| Formula | System | Theory | Remark | Transition-state energy referenced to the reactants at infinite separation [eV] | E_TS(inhibited) − E_TS(uninhibited), each at its best site [eV] |
|---|---|---|---|---|---|
| bare TiN(100) | reaction RuO4 → RuO3* + O* at a full inhibitor layer of (dimethylamino)dimethyl(octyl)silane (bound by SiMe2(nOct)(NMe2) → SiC12H28N* + ½ H2; 1.1 per nm²), 1.78 nm² cell | optB88-vdW//r²SCAN+rVV10 | not checked against measurements; from a constrained structure, not a true saddle; other bonds change too | -7.74 | -1.68 |